Calculated properties

Crystal; Symmetry; System; Functional; Remark; Result
rutile TiO2; P42/mnm; F-for-O substitution complexed with a F-for-O substitution, spin-1 center in the 0 charge state, symmetry close to C2; DD-PBE0 on HSE06 geometries; -; "net spin on all the F atoms 0.00 electrons; net spin on all the O atoms 0.06 electrons; net spin on all the Ti atoms 1.94 electrons"
GaN; -; Fe-for-Ga substitution complexed with a F-for-N substitution, net charge +1, S = 2 spin state, roughly Cs-symmetric; DD-PBE0 on HSE06 geometries; -; "net spin on all the F atoms 0.00 electrons; net spin on all the Fe atoms 3.60 electrons; net spin on all the Ga atoms 0.07 electrons; net spin on all the N atoms 0.34 electrons"
α-quartz SiO2; P3221; interstitial F complexed with a Zr-for-Si substitution, 0 charge state, S = 1/2, symmetry close to C1; DD-PBE0 on HSE06 geometries; -; "net spin on all the F atoms 0.18 electrons; net spin on all the O atoms 0.84 electrons; net spin on all the Si atoms -0.01 electrons; net spin on all the Zr atoms -0.01 electrons"
monoclinic ZrO2; P21/c; Nb-for-Zr substitution complexed with a F-for-O substitution, net charge +1, electron spin 1/2, host O site with 3 bonds to Zr averaging 2.09 Å, symmetry close to C1; PBEsol on HSE06 geometries; -; "net spin on all the F atoms 0.04 electrons; net spin on all the Nb atoms 0.70 electrons; net spin on all the O atoms 0.18 electrons; net spin on all the Zr atoms 0.08 electrons"
HfSiO4; I41/amd; interstitial H complexed with a F-for-O substitution, +1 charge state, S = 1/2, symmetry close to C1; HSE06; this charge is never the stable one; "net spin on all the F atoms 0.06 electrons; net spin on all the H atoms 0.63 electrons; net spin on all the Hf atoms 0.01 electrons; net spin on all the O atoms 0.29 electrons; net spin on all the Si atoms 0.01 electrons"
monoclinic HfO2; P21/c; F on O's site next to Sc on Hf's site, charge -1, spin 1/2, on the O site with 3 Hf at a mean 2.08 Å, about C1 symmetry; DD-PBE0 on HSE06 geometries; -; "net spin on all the F atoms 0.01 electrons; net spin on all the Hf atoms 0.63 electrons; net spin on all the O atoms 0.36 electrons; net spin on all the Sc atoms 0.00 electrons"